Computed values

1. Ni6Co2CuIn6 (R-3): PET-OMat-S (machine-learned potential) Hill shear modulus 31.63 GPa, Young's modulus E in the Hill approximation 86.37 GPa, highest zone-center phonon frequency of the computed cell 235.4 cm-1, E_mix (ref. Ni2CuIn2 and Ni2CoIn2, both P-3m1) -1.901 meV/atom, νH 0.365, longitudinal sound velocity vl (polycrystalline) 4.213 km s⁻¹
2. Zr4BTe4 (C2/m): PET-OMAD-S (machine-learned potential) Hill shear modulus 42.03 GPa, Young's modulus E in the Hill approximation 101.5 GPa, νH 0.207, longitudinal sound velocity vl (polycrystalline) 4.028 km s⁻¹, transverse sound velocity vt of the polycrystalline aggregate 2.448 km s⁻¹, ΘD (elastic) 281.9 K
3. Au2AlGaS4 (I222): PET-OMat-S+D3(BJ) (machine-learned potential) Hill shear modulus 16.94 GPa, Young's modulus E in the Hill approximation 43.08 GPa, highest zone-center phonon frequency of the computed cell 456.7 cm-1, E_mix (ref. AuAlS2 and AuGaS2, both Ibam) 1.866 meV/atom, νH 0.271
4. Sc2ZrCoCu2Al3 (Amm2): PET-OMat-S (machine-learned potential) Hill shear modulus 36.89 GPa, Young's modulus E in the Hill approximation 98.91 GPa, νH 0.341, longitudinal sound velocity vl (polycrystalline) 5.514 km s⁻¹, transverse sound velocity vt of the polycrystalline aggregate 2.711 km s⁻¹, ΘD (elastic) 356.2 K
5. CuPt7Au (Imm2): EAM (force field) Hill shear modulus 61.81 GPa, Young's modulus E in the Hill approximation 171.8 GPa, highest zone-center phonon frequency of the computed cell 186.2 cm-1, E_mix (ref. Pt8Au and Cu8Au, both Immm) -66.17 meV/atom, νH 0.390, longitudinal sound velocity vl (polycrystalline) 4.112 km s⁻¹
6. BaTlSb (P6_3mc): PET-OMat-S (machine-learned potential) Hill shear modulus 14.42 GPa, Young's modulus E in the Hill approximation 36.32 GPa, C11 40.58 GPa, C12 15.04 GPa, C13 17.54 GPa, C33 45.56 GPa
7. Cs2SrSn2Se4 (C2/m): PET-MAD-S 1.6 (machine-learned potential) Hill shear modulus 9.31 GPa, Young's modulus E in the Hill approximation 24.20 GPa, νH 0.299, longitudinal sound velocity vl (polycrystalline) 2.625 km s⁻¹, transverse sound velocity vt of the polycrystalline aggregate 1.405 km s⁻¹, ΘD (elastic) 142.2 K
8. CsRb3F8 (Immm): DFT-r2SCAN Hill shear modulus 12.52 GPa, Young's modulus E in the Hill approximation 31.75 GPa, E_mix (ref. CsF2 and RbF2, both I4/mmm) 4.926 meV/atom, νH 0.268, longitudinal sound velocity vl (polycrystalline) 3.193 km s⁻¹, transverse sound velocity vt of the polycrystalline aggregate 1.798 km s⁻¹
9. Cu5Al2Si (I4/mmm): MACE-MPA-0 (machine-learned potential) Hill shear modulus 42.22 GPa, Young's modulus E in the Hill approximation 114.2 GPa, C11 200.5 GPa, C12 79.98 GPa, C13 114.4 GPa, C33 147.9 GPa
10. MnCu3Al4 (P4/mmm): SevenNet-l3i5 (machine-learned potential) Hill shear modulus 28.71 GPa, Young's modulus E in the Hill approximation 80.19 GPa, C11 182.8 GPa, C12 105.5 GPa, C13 123.2 GPa, C33 125.5 GPa
11. MgCdZnTe3 (Imm2): PET-OMat-S (machine-learned potential) Hill shear modulus 15.12 GPa, Young's modulus E in the Hill approximation 39.91 GPa, νH 0.320, longitudinal sound velocity vl (polycrystalline) 3.432 km s⁻¹, transverse sound velocity vt of the polycrystalline aggregate 1.766 km s⁻¹, ΘD (elastic) 182.8 K
12. ScHI2 (R3m): PET-OMat-S+D3(BJ) (machine-learned potential) Hill shear modulus 15.61 GPa, Young's modulus E in the Hill approximation 39.82 GPa, νH 0.275
13. CrFe3Co8 (Cm): MACE-MPA-0 (machine-learned potential) Hill shear modulus 66.27 GPa, Young's modulus E in the Hill approximation 174.8 GPa, highest zone-center phonon frequency of the computed cell 232.9 cm-1, νH 0.319, longitudinal sound velocity vl (polycrystalline) 5.393 km s⁻¹, transverse sound velocity vt of the polycrystalline aggregate 2.779 km s⁻¹
14. AgCd2GaTe4 (Pm): PET-MAD-S 1.6 (machine-learned potential) Hill shear modulus 11.11 GPa, Young's modulus E in the Hill approximation 30.47 GPa, νH 0.371, longitudinal sound velocity vl (polycrystalline) 3.086 km s⁻¹, transverse sound velocity vt of the polycrystalline aggregate 1.398 km s⁻¹, ΘD (elastic) 145.8 K
15. Cs2Au4AsP (Amm2): MACE-MPA-0+D3(BJ) (machine-learned potential) Hill shear modulus 8.70 GPa, Young's modulus E in the Hill approximation 23.24 GPa, highest zone-center phonon frequency of the computed cell 344.3 cm-1, E_mix (ref. CsAu2P and CsAu2As, both Cmcm) 1.542 meV/atom, νH 0.336, longitudinal sound velocity vl (polycrystalline) 2.176 km s⁻¹
16. Bi2S2Te (R-3m): MACE-MPA-0+D3(BJ) (machine-learned potential) Hill shear modulus 12.44 GPa, Young's modulus E in the Hill approximation 31.31 GPa, C11 63.02 GPa, C12 23.61 GPa, C13 16.54 GPa, C33 15.03 GPa
17. LaY3Lu2N6 (C2): PET-MAD-S 1.6 (machine-learned potential) Hill shear modulus 116.0 GPa, Young's modulus E in the Hill approximation 275.4 GPa, highest zone-center phonon frequency of the computed cell 561.6 cm-1, νH 0.187, longitudinal sound velocity vl (polycrystalline) 6.191 km s⁻¹, transverse sound velocity vt of the polycrystalline aggregate 3.843 km s⁻¹
18. Ti5Ru4Ga (P4/mmm): DFT-PBEsol Hill shear modulus 97.83 GPa, Young's modulus E in the Hill approximation 253.0 GPa, C11 378.6 GPa, C12 118.8 GPa, C13 145.7 GPa, C33 269.7 GPa
19. Hf4GeC2Bi (P-6m2): PET-OMAD-S (machine-learned potential) Hill shear modulus 73.31 GPa, Young's modulus E in the Hill approximation 187.2 GPa, C11 230.6 GPa, C12 84.70 GPa, C13 101.0 GPa, C33 221.5 GPa
20. Au5Sn4 (I4/m): PET-OMat-S (machine-learned potential) Hill shear modulus 9.99 GPa, Young's modulus E in the Hill approximation 28.34 GPa, C11 64.91 GPa, C12 54.99 GPa, C13 53.10 GPa, C33 69.60 GPa
21. YAl2InN4 (C2/m): DFT-PBEsol Hill shear modulus 121.6 GPa, Young's modulus E in the Hill approximation 304.0 GPa, highest zone-center phonon frequency of the computed cell 637.3 cm-1, νH 0.250, longitudinal sound velocity vl (polycrystalline) 7.793 km s⁻¹, transverse sound velocity vt of the polycrystalline aggregate 4.498 km s⁻¹
22. La6As3Bi2Sb (C2/m): SevenNet-l3i5 (machine-learned potential) Hill shear modulus 26.51 GPa, Young's modulus E in the Hill approximation 68.31 GPa, highest zone-center phonon frequency of the computed cell 142.6 cm-1, E_mix (ref. La2AsBi and La2AsSb, both P4/mmm) -0.972 meV/atom, νH 0.288, longitudinal sound velocity vl (polycrystalline) 3.651 km s⁻¹
23. FeCo2Ge2 (Pmma): MACE-MPA-0 (machine-learned potential) Hill shear modulus 57.06 GPa, Young's modulus E in the Hill approximation 153.6 GPa, νH 0.346, longitudinal sound velocity vl (polycrystalline) 5.423 km s⁻¹, transverse sound velocity vt of the polycrystalline aggregate 2.632 km s⁻¹, ΘD (elastic) 375.8 K
24. Ba5Mg4In4 (C2/m): PET-OMAD-S (machine-learned potential) Hill shear modulus 9.52 GPa, Young's modulus E in the Hill approximation 25.14 GPa, νH 0.321